Crystal	Symmetry	System	Functional	Result
ScCaSe₂	P4/mmm	-	r2SCAN	volume per atom 22.9 Å³ per atom
LiKS(112̄0)	P6₃/mmc	thickness t = 10.4 Å	BEEF-vdW	surface energy per unit area 0.52 J/m2
alpha-PbO2-type germanium dioxide	-	-	HSE06	median optical transition energy 12.73 eV
Ag6AsPO8	R3	-	HLE16	strong-absorption onset (α = 10 μm⁻¹) 4.304 eV; power reflection coefficient at 589 nm 8.068 %; n(589 nm) 1.793; k (589 nm) 0.001; n(193 nm) 1.881; k (193 nm) 0.405
HgTl₂GeBr₆	R3	-	PBEsol	cell parameter a 7.640 Å; lattice parameter c 18.85 Å
Ta2W3Mo2	C2/m	Sc substituting for Ta, 12.5% Sc	WC	near-Fermi-level density of states (DOS, window half-width ≈ 0.4 eV) 0.512 states/eV per atom
HgSb₂	P3̄m1	Bi on the Sb site (Bi_{Sb}), 16.7% Bi-doped	HSE03	near-Fermi-level density of states (DOS, window half-width ≈ 0.4 eV) 0.313 states/eV per atom
GaPd₂Mg	Fm3̄m	-	r2SCAN	volume per atom 14.9 Å³ per atom
scandium(III) selenide	R3̄m	sheet, 3 monolayers	r2SCAN+rVV10	IP 6.65 eV
SiSbTe₃	R3̄	sheet, 1 monolayer	HSE06+D3	EA 3.71 eV
wurtz-stannite Cu₂MgSiS₄	-	Sb on the Si site (Sb_{Si}), on 1 of 4 sublattice sites	r2SCAN	cell parameter a 7.596 Å; lattice constant b 6.486 Å; lattice parameter c 6.254 Å; doped-site bond distance d_avg, averaged over the 4 nearest neighbours 2.514 Å; ΔV_atom/V_atom 3.349 %
TiInAg₃Se₄	P4̄3m	-	PBEsol	electron effective mass 0.91 mₑ
AgCs₂Cl(001)	Cmcm	thickness t = 4.9 Å	AM05	EA 1.06 eV
RbLiRhF6	P312	(11-20) surface, 10.5 Å film	HSE06	IP 7.70 eV
CdAuKS₂(010)	P2/c	thickness t = 16.0 Å	vdW-DF-C09	EA 2.85 eV
In2S3	Pbam	sheet, 1 layer	rVV10	energy of cleavage 0.41 J/m2
Pt7Ni2	-	(11-20) film, about 7 Å thick ({211} on the underlying cubic axes), with Pd for the outermost Pt	HSEsol	calculated band gap 0.00 eV
PdZrSi	Pnma	-	PBEsol+DMFT	highest long-lived on-site d-electron moment in the paramagnetic (PM) phase 0.020 μB; largest instantaneous d-shell magnetic moment 0.796 μB
AlZnAsSe(112̄0)	R3m	thickness t = 8.0 Å	HSE06	calculated minimum direct energy gap 2.834 eV
Zr2AgIn	P4/mmm	(110) surface, 4.4 Å film	PBEsol	work function 3.99 eV
Sn₂GeSi	P3̄m1	-	LDA	calculated band gap 0.00 eV
BaCa	R-3m	Sr substituting for Ca, 1 in 16	rev-vdW-DF2	substitution energy -0.06 eV
FePd6Au5	Cmmm	(010) surface, 6.0 Å film	r2SCAN	magnetic moment per atom 0.41 μB/atom
VZrHf₂Se₈	P2/m	Ti on the Hf site (Ti_{Hf}) (site 1 of 2), on 1 of 4 sublattice sites	r2SCAN+D3(BJ)	near-Fermi-level density of states (DOS, window half-width ≈ 0.4 eV) 0.226 states/eV per atom; DOS spin polarization near EF 58.84 %; cell spin magnetic moment 2.109 μB; maximum site-projected spin moment 1.454 μB